Calculated properties

DFT-PBEsol predicts that VCo2Pb [Fm-3m] (remark: without LO-TO splitting) has a highest optical phonon frequency at Γ of 201 cm⁻¹.
PET-OMat-S (machine-learned potential) gives Mg4ScAg5 [P4/mmm] (remark: without LO-TO splitting) a highest optical phonon frequency at Γ of 230 cm⁻¹.
MACE-MPA-0 (machine-learned potential) predicts that Ti2Rh4Ni2B [I4/mmm] (remark: without LO-TO splitting) has a highest optical phonon frequency at Γ of 650 cm⁻¹.
rigid-ion Morse (force field) predicts that ZnSc2SnO6 [R3] (remark: without LO-TO splitting) has a highest optical phonon frequency at Γ of 760 cm⁻¹.
PET-OMat-S (machine-learned potential) gives MnNiSn [F-43m] (remark: without LO-TO splitting) a highest optical phonon frequency at Γ of 222 cm⁻¹.
PET-OMat-S (machine-learned potential) predicts that LaPb2BiO6 [R-3] (remark: without LO-TO splitting) has a highest optical phonon frequency at Γ of 587 cm⁻¹.
DFT-PBEsol gives Ni7Ir [P4/mmm] (remark: without LO-TO splitting) a highest optical phonon frequency at Γ of 292 cm⁻¹.
rVV10 gives C2H2N6O4 [P21/c] (at 4 GPa) (remark: without LO-TO splitting) a highest optical phonon frequency at Γ of 3125 cm⁻¹.
DFT-PBEsol predicts that IrAg6 [I4/mmm] (remark: without LO-TO splitting) has a highest optical phonon frequency at Γ of 183 cm⁻¹.
DFT-PBEsol predicts that Na2Nb2Se3Te [P3m1] (remark: without LO-TO splitting) has a highest optical phonon frequency at Γ of 307 cm⁻¹.
PET-OMat-S (machine-learned potential) gives V4Re [I4/m] (remark: without LO-TO splitting) a highest optical phonon frequency at Γ of 297 cm⁻¹.
DFT-PBEsol gives Ni3Li [Pmm2] (remark: without LO-TO splitting) a highest optical phonon frequency at Γ of 495 cm⁻¹.
DFT-HSE06 gives Si [C2/m] (+1.2% biaxial strain parallel to (010)) (remark: without LO-TO splitting) a highest optical phonon frequency at Γ of 540 cm⁻¹. Experiment gives unstrained Si (diamond, Fd-3m) a highest zone-centre phonon of 519.5 cm⁻¹ (Raman).
PET-OMat-S (machine-learned potential) predicts that Mo3Fe [Pm-3n] (remark: without LO-TO splitting) has a highest optical phonon frequency at Γ of 285 cm⁻¹.
DFT-PBEsol gives ordered Ba0.5Sr0.5S0.5Te0.5 [R3m] (remark: without LO-TO splitting) a highest optical phonon frequency at Γ of 179 cm⁻¹.
DFT-PBEsol gives BaPtSi3 [I4mm] (-1.5% biaxial strain parallel to (001)) (remark: without LO-TO splitting) a highest optical phonon frequency at Γ of 353 cm⁻¹.